Calculated properties

Within PBEsol, YRh3Ga2 (P6/mmm) is found to have a computed band gap of 0.00 eV.
In4NSbPAs (Cm) (under uniaxial strain of +0.75% in the [010] direction) was studied in PBEsol, where its strain energy Es equals 0.166 meV per atom and its longitudinal stress in uniaxial tension (+) or compression (−) equals 0.371 GPa.
Sr2AgSi (Amm2) was studied in MACE-MPA-0 (machine-learned potential) (remark: doubtful: it relaxed to a cell whose proportions differ from the given one's by over 8%), where its G_VRH equals 18.43 GPa, its modulus of elasticity (Hill average) equals 46.77 GPa, its Voigt-Reuss-Hill Poisson ratio ν_VRH equals 0.269, its polycrystalline longitudinal elastic wave velocity vl equals 3.719 km/s, its polycrystalline transverse sound velocity equals 2.092 km/s and its ΘD (elastic) equals 221.4 K.
Within MACE-MPA-0 (machine-learned potential), TiAgNiAl (F-43m) is found to have a wavenumber of the lowest-lying optical phonon at the Brillouin zone centre (negative if imaginary) of 87.56 cm^-1.
ordered In0.5Ga0.5As0.25P0.5Sb0.25 (P2) (-1% (100) biaxial strain) was studied in HISS, where its computed min. direct gap equals 1.037 eV, its strain energy Es equals 1.806 meV per atom and its average of the two in-plane principal stresses (tension taken as positive) equals -1.166 GPa.
HfAuCuIn (F-43m) was studied in PBEsol, where its heat of formation equals -0.31 eV atom⁻¹.
Pb2CdSn2S5 (R-3m) (-0.75% biaxial strain in the (0001) plane) was studied in PET-MAD-S 1.6 (machine-learned potential), where its wavenumber of the lowest-lying optical phonon at the Brillouin zone centre (negative if imaginary) equals 33.08 cm^-1.
CdPb3S3Se (R3m) (in the CdHg3S3Se lattice) was studied in PBEsol (remark: doubtful: a control may not isolate what it is meant to, or may not be quite as described), where its wavenumber of the lowest-lying optical phonon at the Brillouin zone centre (negative if imaginary) equals -46.48 cm^-1.
Within WC, palmierite-type Ba3P2O8 (remark: doubtful: it includes the strain energy of another functional's geometry) is found to have a heat of formation of -2.91 eV atom⁻¹. Experiment gives Ba3P2O8 (R-3m) a formation enthalpy of -992 kcal/mol (298 K).
Within MS0, MoSe3 (molybdenum triselenide) (P6_322) is found to have a computed band gap of 0.00 eV.
Within HSE06, anatase titania (I4_1/amd) (+1.5% strain along the [100] axis, no transverse cell relaxation) is found to have a computed min. direct gap of 3.921 eV. Experiment gives unstrained TiO2 (anatase, I41/amd) a smallest direct gap of 3.5 eV.
ZrNb3C4 (Pm-3m) was studied in SCAN+rVV10, where its heat of formation equals -0.75 eV atom⁻¹.
Pt3Cd (P4/mmm) was studied in HSE06, where its wavenumber of the lowest-lying optical phonon at the Brillouin zone centre (negative if imaginary) equals 70.81 cm^-1.
Within MN15-L, WPd3 (I4/mmm) is found to have an average DOS within approximately ±0.2 eV of the Fermi level of 0.643 states/eV per atom and a mean Fermi speed of 4.124 10⁵ m/s.
Within PBEsol+D3, NaCaLaBr6 (P3) (-0.75% biaxial strain in the (11-20) plane) is found to have a computed band gap of 3.16 eV.
LiNbO3-type magnesium metatitanate (under uniaxial strain of +2% in the [11-20] direction) was studied in HSE06+BSE, where its lowest direct exciton binding energy equals 0.902 eV, its optical gap (lowest bright exciton) equals 4.402 eV and its index of refraction n at a wavelength of 589 nm accounting for electron-hole attraction equals 2.300. In experiments on unstrained MgTiO3 (geikielite (hexagonal), R-3), the refractive index is 2.19 (mean index).
Within PET-OMAD-S (machine-learned potential), CsBiTe2 (R-3m) is found to have a volume of 39.8 Å3/atom.
Within PBEsol, Ti6HfAl (P-6m2) is found to have a heat of formation of -0.07 eV atom⁻¹.
In2AlP2As (I-4m2) (at 3 GPa) was studied in PET-OMAD-S (machine-learned potential), where its volume equals 23.5 Å3/atom.
LiF3 (R-3m) was studied in PBEsol (remark: doubtful: two programs disagree under PBEsol), where its volume equals 10.6 Å3/atom.
Within MACE-MPA-0 (machine-learned potential), Ta4Ni5Ir3 (C2/m) is found to have a G_VRH of 105.3 GPa, a modulus of elasticity (Hill average) of 277.6 GPa, a maximum zone-centre phonon frequency ω_max of the modelled cell of 220.8 cm^-1, an excess enthalpy over a mechanical mixture of Cmmm TaIr2 and Cmmm TaNi2 of 7.800 meV per atom, a Voigt-Reuss-Hill Poisson ratio ν_VRH of 0.318 and a polycrystalline longitudinal elastic wave velocity vl of 5.018 km/s.
MnFe3Au2C2 (Pm) was studied in r²SCAN, where its magnetic moment per atom equals 1.06 Bohr magnetons per atom.
rhombohedral nickel carbide was studied in r²SCAN, where its lattice parameter along the a axis equals 4.550 Å, its c equals 12.83 Å, its calculated density equals 8.148 g/cm3 and its mean distance to the closest neighbouring atom equals 1.867 Å. In the lab, it shows a = 4.553, c = 12.92 Å. In the lab, Ni3C (trigonal, R-3c) shows a density of 7.957 g/cm³.
Within BLYP, CaAuAgGe2 (I-4m2) is found to have a volume of 22.7 Å3/atom.